First-principles data

* SrMg6Al2 (space group P4/mmm), Y substituting for Sr, 1 in 4: HSE06 substitutional energy -0.14 eV
* CuAg8 (010) surface (space group No. 2), film 9.7 angstroms in thickness: EAM (force field) surface energy per unit area 1.04 J/m^2
* Zn4CdS5 (010) surface (space group No. 44), film 9.6 angstroms in thickness: HSE06 mean NN distance 2.321 Å, film thickness t from the outermost nuclear positions 7.990 Å, separation of the closest pair of atoms 2.268 Å
* In3Ga3P4Sb2 (space group P1), neutral Sb-on-Ga antisite (next to 1 In, 1 P and 2 Sb), 36-atom cell: HSE06 density of states within about 0.4 eV of the Fermi energy 0.025 states/eV per atom
* Zn8Mg2Se2Te3S5 (space group No. 6): SevenNet-l3i5 (machine-learned potential) K_0 55 GPa
* PdRhAs (10-10) surface (space group No. 189), film 11.1 angstroms in thickness: HSE06 vacuum work function 4.69 eV
* LN-type TiZnO3, molybdenum-on-zinc substitution (Mo(Zn)), 1 of 8 replaced: mBEEF (remark: doubtful: differences from other cells or methods may come from unequal k-meshes, smearings or other settings) highest spin magnetic moment among all atomic sites 1.893 μ_B
* 1T-TiS2 (space group No. 164), selenium-on-sulfur substitution (Se(S)), 1 of 18 replaced: rVV10 substitutional energy 0.54 eV
* Au3Ba4 (space group No. 166): PET-OMat-S (machine-learned potential) G_VRH 8.26 GPa, VRH Young's modulus 22.14 GPa, elastic modulus C11 34.56 GPa, elastic modulus C12 17.64 GPa, elastic modulus C13 18.62 GPa, elastic modulus C33 29.30 GPa
* TiZr2Se3Te3 (space group No. 8), bismuth-on-selenium substitution (Bi(Se)) (next to 3 Zr), 1 of 9 replaced: r²SCAN+D3(BJ) substitutional energy 2.58 eV
* Pt2MnZr (space group No. 123), neutral zirconium-site vacancy (V(Zr)), 32-site supercell, all Δμ = 0 relative to the elemental phases: r2SCAN defect formation enthalpy ΔH_f 2.02 eV
* PdLa4PSe2 (space group No. 10): PET-OMAD-S (machine-learned potential) volume per atom 27.2 Å^3/atom
* gamma-PbGe4O9, neutral germanium-site vacancy (V(Ge)) (site 1 of 3), simulation box of 28 atoms: r2SCAN average outward movement of the atoms coordinating the defect site 0.197 Å, maximum host-atom displacement 0.626 Å
* Fe2TiBa3O9 (space group No. 164): HSE06 calculated E_gap (HOMO-LUMO) 0.083 eV, highest spin magnetic moment among all atomic sites 3.758 μ_B
* Sn2AsTe (11-20) surface (space group No. 166), film 8.4 angstroms in thickness: r2SCAN mean NN distance 2.807 Å, film thickness t from the outermost nuclear positions 6.955 Å, separation of the closest pair of atoms 2.728 Å
* Ca3MgMo4O16 (space group C2): TM (remark: doubtful) effective mass of electrons 4.70 m0